overlayer of P atoms on hexagonal MoSi2(10-11) (Si termination), surface cell area 1.07 nm²
functional: r²SCAN+rVV10//rev-vdW-DF2
remark: not checked against measurements
average formation energy per adsorbed species at 0.9 per square nanometre, relative to PH3 and H2 in the gas phase: -1.35 eV
average formation energy per adsorbed species at 3.7 per square nanometre, relative to PH3 and H2 in the gas phase: -1.18 eV
average formation energy per adsorbed species at 5.6 per square nanometre, relative to PH3 and H2 in the gas phase: -1.00 eV

ruthenium (0001) surface with adsorbed CHC, surface cell area 1.02 nm²
functional: rev-vdW-DF2
average formation energy per adsorbed species at 1.0 per square nanometre, relative to CH4 and H2 in the gas phase: 1.84 eV
average formation energy per adsorbed species at 2.9 per square nanometre, relative to CH4 and H2 in the gas phase: 1.91 eV
average formation energy per adsorbed species at 3.9 per square nanometre, relative to CH4 and H2 in the gas phase: 1.97 eV
average formation energy per adsorbed species at 4.9 per square nanometre, relative to CH4 and H2 in the gas phase: 2.14 eV
average formation energy per adsorbed species at 5.9 per square nanometre, relative to CH4 and H2 in the gas phase: 2.24 eV
average formation energy per adsorbed species at 6.9 per square nanometre, relative to CH4 and H2 in the gas phase: 2.39 eV